Computed values

optB88-vdW//r2SCAN+rVV10 gives the reaction OH* + MeSH → SMe* + H2O (MeSH = methanethiol) on amorphous SiO2 with 4.1×10¹⁴ OH/cm² (slab cell with a surface area of 1.45 nm²) (remark: r2SCAN+rVV10 missed its lab check on barriers; one patch of a glass that a learned potential made; the adsorbed and transition states count from slightly different forms of the surface; the reference surface relaxed to a lower form; the slab has a lower form) an activation energy Ea referenced to the adsorbed state of 1.85 eV. RPBE//r2SCAN+rVV10 gives the reaction O-H* + SnMe(NMe2)3 → O-SnMe(NMe2)2* + HNMe2 (first ligand exchange) on hexagonal wurtzite ZnO(0001) surface hydroxylated with 5.6 bridge-bonded OH per nm² (lateral cell area of 1.08 nm²) (remark: r2SCAN+rVV10 missed its lab check on barriers; the polar slab has an unscreened field) an Ea (relative to the adsorbed state) of 0.42 eV, a relative energy of the transition state (zero = separated reactants) of 0.83 eV, a barrier for the back reaction of the adsorbed products of 0.59 eV and an energetic span of the reaction path, desorption included (largest rise from any state to a later one) of 0.83 eV.